Calculated properties

crystal	space group	method	result
orthorhombic RhSn4	Ccce	DFT (r2SCAN)	V/N 23.2 Å³/atom
monoclinic Rb2PbSi2O7	C2/c	DFT (r2SCAN)	E_form -2.30 eV atom⁻¹
tetragonal TiPdPtCu	I-4m2	DFT (r2SCAN)	interband ε_2 at 3 eV 22; interband ε_2 at 5 eV 6.4
orthorhombic Sr6Ni2Ag	Immm	DFT (r2SCAN)	mean Bader charge on strontium atoms 1.01 e; mean Bader charge on nickel atoms -1.72 e; mean Bader charge on silver atoms -2.04 e
cubic TiMnCoPt	F-43m	r2SCAN with spin–orbit coupling	spin part of the magnetisation 1.22 T
tetragonal Y3ScPt12	P4/mmm	DFT (r2SCAN)	R at λ = 450 nm 66 %; R at λ = 550 nm 60 %; R at λ = 633 nm 51 %; R at λ = 650 nm 50 %
Li2FeW2O8	P-1	r2SCAN+U	abs(m_spin) on Fe (SOC) 3.42 μB
Sr3H5At	Cmcm	hybrid DFT (HSE06)	calculated E_gap 3.22 eV